{"compound": "OH-terminated α-cristobalite SiO₂(101) bearing 4.9 single Si–OH groups per square nanometer", "system": "surface O atom (bonded to Si, and to Si of the adsorbate; 0.3 Å below the adsorbate-free surface's top heavy atom) beside the adsorbed product of the step O-SiH3* + H2O2 → O-SiH2(OOH)* + H2 (earlier: SiH3(NiPr2) binds at O-H and loses NiPr2 as HNiPr2), coverage 0.61 per nm²", "method": "PBEsol ΔSCF on r2SCAN+rVV10 geometries", "remark": "its lab check passed, but had no case like this; the product may have lower forms", "EB(O 1s) (adsorbate-free surface E_vac = 0, calibrated to one experimental line) [eV]": 538.03, "O 1s core-level shift with respect to the substrate line [eV]": 0.08}
{"compound": "(1̄11)-oriented monoclinic HfO₂ after surface hydroxylation (2.3 × 10¹⁴ terminal and 2.3 × 10¹⁴ bridging OH groups/cm²)", "system": "surface O atom (bonded to Hf, and to V of the adsorbate; 0.1 Å above the adsorbate-free surface's top heavy atom) beside the adsorbed product of the step O-H* + VOCl3 → O-VOCl2* + HCl, coverage 0.76 per nm²", "method": "r2SCAN ΔSCF on r2SCAN+rVV10 geometries", "remark": "its lab check passed, but had no case like this; the product may have lower forms", "EB(O 1s) (adsorbate-free surface E_vac = 0, calibrated to one experimental line) [eV]": 535.87, "O 1s core-level shift with respect to the substrate line [eV]": 0.66, "initial-state part of BE(O 1s) − BE(substrate O 1s) [eV]": 0.98, "final-state component of the O 1s CLS (referenced to the substrate line) [eV]": -0.32}